Calculated properties

Ti2NbW3Al10 (P4mm, No. 99), biaxially strained by +3% in the (110) plane
functional: MS2
near-Fermi-level density of states (DOS, window half-width ≈ 0.4 eV): 0.504 states/eV per atom

ordered In0.5Ga0.5As (P3m1, No. 156), biaxially strained by +1.5% in the (11-20) plane
functional: LDA
lowest optical phonon frequency at Γ (imaginary shown as negative): 47.57 1/cm

ordered Sn0.25Si0.25Ge0.5 (Cm, No. 8)
functional: PBE
cell volume per atom: 25.9 A^3/atom

ordered SnHf0.5Ti0.5O3 (I4mm, No. 107)
functional: HSEsol
calculated E_g^dir: 3.067 eV

FeCo3 (Pmmm, No. 47), -2% axial strain in the [010] direction
functional: EAM (force field)
strain energy: 0.808 meV per atom
uniaxial stress σ (positive in tension): -0.956 GPa

InTiF4 (P-43m, No. 215)
functional: LAK
maximum atom-resolved spin moment: 0.900 μ_B

Ga3PAs2 (P3m1), on the lattice of Al3PAs2
functional: PBE
Debye characteristic temperature from elastic data: 354.8 K

AuCu3OS (R3m, No. 160)
functional: PBE
remark: doubtful
static relative permittivity: 9.4